First-principles data

Compound; Space group; Method; Electrons per atom (filled shells, Br 4p); Band centre from the valence band top (filled shells, Br 4p) [eV]
K2RbIBr4; C2/c, No. 15; r2SCAN+rVV10; 5.6; -1.54